Calculated properties

Formula; Symmetry; System; Functional; Work function Φ [eV]
Co₂Ni; -; (001) thin film, ~10 Å slab cut parallel to {100} of the cubic parent structure, with Rh occupying the outermost Co sites; r²SCAN; 4.85
SrCa₂Zn₂Ga₂(112̄0) slab; R3̄m; 6.7 Å thick film; LDA; 2.55